r²SCAN predicts that Au1 Ba1 Te3 Y1 (space group P21/m) has a CBM effective mass of 0.39 m_0. r²SCAN predicts that CdMoN2 (space group P63mc) has a calculated bandgap of 0.00 eV. r²SCAN gives ordered Cs0.5Rb0.5KAuSb (space group Pm) (-1.5% (001) biaxial strain, out-of-plane dimension fixed) a ⟨dNN⟩ of 3.110 Å, a shortest center-to-vertex distance in the Au coordination polyhedron of 2.654 Å and a longest Au bond length in the first coordination shell of 2.655 Å. TM predicts that In2GaP2As (space group P3m1) (remark: doubtful: it includes the strain energy of another functional's geometry) has a ΔEf of -0.18 eV atom⁻¹. PET-OMAD-S (machine-learned potential) predicts that Be2 S4 Te1 Zn3 (space group R3m) has an isotropic shear modulus μ (Hill approximation) of 37.18 GPa, a modulus of elasticity (Hill average) of 95.62 GPa, an elastic constant C11 of 125.3 GPa, an elastic constant C12 of 52.83 GPa, an elastic constant C13 of 41.63 GPa and an elastic constant C33 of 147.3 GPa. OFR2 gives Li1 S2 Sc1 (space group P-3m1) a volume of 17.6 A^3/atom. GGA-PBEsol predicts that BiMoN3 (space group Pmc21) has a θD from elastic constants of 332.2 K. GGA-PBEsol gives ordered ZnGe0.5Si0.5N2 (space group Pm) a CBM effective mass of 0.20 m_0. HSE predicts that Co2 P2 Y1 (space group Fmmm) has a volume of 13.6 A^3/atom. r2SCAN+SOC gives C2 Zr3 (space group R-3c) a ΔEf of -0.77 eV atom⁻¹. r2SCAN+D4 predicts that ordered CuGa0.5Al0.5O2 (space group P-6m2) has a volume of 10.3 A^3/atom. HSE predicts that LiSeAsS (space group Pm) has a ΔEf of -0.65 eV atom⁻¹. HSE gives As1 Lu1 O8 P1 Y1 (space group I-4m2) (at the lattice parameters of YLuVAsO8) a calculated lowest direct bandgap of 6.004 eV. GGA-PBEsol predicts that Au1 La1 Si2 (space group R-3m) has a directionally averaged resistivity–mean free path product of 43.41 10⁻¹⁶ Ω m², a basal-plane resistivity scaling figure of merit (ρ0λ) of 42.21 10⁻¹⁶ Ω m², an out-of-plane (c-axis) ρλ product of 46.03 10⁻¹⁶ Ω m², a VRH Poisson's ratio of 0.313, a longitudinal sound velocity vl (polycrystalline) of 4.450 km s⁻¹ and a S-wave velocity of the polycrystalline material of 2.321 km s⁻¹. GGA-PBEsol predicts that Cd1 Ga1 In1 Se2 Te2 (space group C2) (-2.4% uniaxial strain parallel to [001]) (remark: doubtful) has a mean electronic dielectric constant ε∞ of 9.185 and a static refractive index n(0) averaged over directions of 3.031. rev-vdW-DF2+SOC predicts that Ir5 Nb1 (space group Cmmm) has a mean density of states in a window of roughly ±0.2 eV centred on EF of 0.624 states/eV per atom. r²SCAN predicts that Au4 In1 Pd1 (space group P-1) has a lattice constant a of 4.151 Å, a b lattice parameter of 5.140 Å, a c of 5.762 Å, a crystallographic density Dx of 15.92 g cm⁻³, a ⟨dNN⟩ of 2.849 Å and an In–neighbour distance averaged over the 12 closest atoms of 2.922 Å. r²SCAN gives Al1 C1 Hf2 (space group R3m) a volume of 16.6 A^3/atom. GGA-PBEsol gives InSe (space group Pnnm) (on the lattice of InS) a ⟨dNN⟩ of 2.592 Å and a ⟨dNN⟩ (Se site, 3-fold coordination) of 2.654 Å. r²SCAN gives SrCuAg (space group P-6m2) a mean density of states in a window of roughly ±0.2 eV centred on EF of 0.391 states/eV per atom, a Drude ħω_p (rms average over x, y and z) of 5.269 eV, a Drude ħω_p (ab-plane component) of 5.691 eV, an unscreened plasma frequency along c of 4.302 eV, a directionally averaged resistivity–mean free path product of 15.35 10⁻¹⁶ Ω m² and a basal-plane resistivity scaling figure of merit (ρ0λ) of 13.38 10⁻¹⁶ Ω m². PET-MAD-S 1.6 (machine-learned potential) gives As1 B4 N2 P1 (space group R3m) a volume of 9.2 A^3/atom. r²SCAN predicts that Ge2 Ni1 Pd2 Ru1 (space group P-4m2) (+0.5% uniaxial strain parallel to [001]) has a mean ε_trans of -0.227 %. r2SCAN-L gives Au1 Sn2 (space group Pnnm) a calculated bandgap of 0.00 eV. Experimentally, Au1 Sn2 (Pbca) has a band gap of 0 eV (a metal, no gap). HSE gives Cd1 Ga1 Zr4 (space group I422) (-1% uniaxial strain parallel to [110]) a volume of 21.4 A^3/atom.